Compound & Symmetry & Case & Method & Remark & Result \\
\hline
V4Ru4Ni5 & I4/m & (100) surface, 4.6 Å film & r2SCAN & - & average nearest-neighbour interatomic distance 2.307 Å; slab thickness d between the centres of the outermost atoms 3.885 Å; shortest nearest-neighbor distance 2.253 Å \\
Hg2SiS4 (101) & I-42m & 15.1 Å thick & HSE06 & - & average nearest-neighbour interatomic distance 2.221 Å; slab thickness d between the centres of the outermost atoms 13.77 Å; shortest nearest-neighbor distance 2.101 Å \\
Pb2CsCl5 (100) & Immm & 6.5 Å thick & r2SCAN & - & average nearest-neighbour interatomic distance 2.910 Å; slab thickness d between the centres of the outermost atoms 6.058 Å; shortest nearest-neighbor distance 2.725 Å \\
Hf2S (11-20) & P-3m1 & 8.5 Å thick & r2SCAN & - & average nearest-neighbour interatomic distance 2.541 Å; slab thickness d between the centres of the outermost atoms 7.346 Å; shortest nearest-neighbor distance 2.490 Å \\
OsOF3 & Cmcm & 2D sheet, 1L & r²SCAN+D3(BJ) & - & average nearest-neighbour interatomic distance 1.871 Å; z_max − z_min of the atomic positions 3.727 Å; unit-cell parameter a 5.359 Å; unit cell dimension b 5.381 Å \\
CoFe3Mn3 (11-20) & R3m & 6.1 Å thick & PBEsol & not the ground state; doubtful & average nearest-neighbour interatomic distance 2.355 Å; slab thickness d between the centres of the outermost atoms 4.998 Å; shortest nearest-neighbor distance 2.312 Å \\
Cs2PdSb2 & Cmcm & (010) surface, 7.5 Å film & HSE06 & - & average nearest-neighbour interatomic distance 3.062 Å; slab thickness d between the centres of the outermost atoms 5.977 Å; shortest nearest-neighbor distance 2.688 Å \\
InScSr (100) & P4/nmm & 7.4 Å thick & r2SCAN & - & average nearest-neighbour interatomic distance 3.053 Å; slab thickness d between the centres of the outermost atoms 4.872 Å; shortest nearest-neighbor distance 2.876 Å \\
Ag3Te (0001) & P63/mmc & 7.1 Å thick & r2SCAN & - & average nearest-neighbour interatomic distance 2.863 Å; slab thickness d between the centres of the outermost atoms 5.028 Å; shortest nearest-neighbor distance 2.805 Å \\
VOF2 & Imm2 & 2D sheet, 3L & HSE06+D3 & - & average nearest-neighbour interatomic distance 1.780 Å; z_max − z_min of the atomic positions 11.29 Å; avg. interlayer spacing 4.428 Å \\
Al2SrGe2O8 (11-20) & P-3 & 8.0 Å thick & HSE06 & - & average nearest-neighbour interatomic distance 1.750 Å; slab thickness d between the centres of the outermost atoms 7.346 Å; shortest nearest-neighbor distance 1.664 Å \\
Si2C (110) & I41/amd & 4.6 Å thick & r2SCAN & - & average nearest-neighbour interatomic distance 1.817 Å; slab thickness d between the centres of the outermost atoms 3.333 Å; shortest nearest-neighbor distance 1.745 Å \\
MgPtCuIn & F-43m & (110) surface, 6.7 Å film & r2SCAN & - & average nearest-neighbour interatomic distance 2.664 Å; slab thickness d between the centres of the outermost atoms 4.975 Å; shortest nearest-neighbor distance 2.573 Å \\
Hf2PtNiSi2 & R3m & (11-20) surface, 6.3 Å film & r2SCAN & - & average nearest-neighbour interatomic distance 2.433 Å; slab thickness d between the centres of the outermost atoms 4.336 Å; shortest nearest-neighbor distance 2.345 Å \\
SnTaTi (001) & I4/mmm & 21.9 Å thick & r2SCAN & - & average nearest-neighbour interatomic distance 2.817 Å; slab thickness d between the centres of the outermost atoms 19.28 Å; shortest nearest-neighbor distance 2.810 Å \\
FePSe & P21/c & (001) surface, 10.6 Å film & r2SCAN & - & average nearest-neighbour interatomic distance 2.209 Å; slab thickness d between the centres of the outermost atoms 8.950 Å; shortest nearest-neighbor distance 2.115 Å \\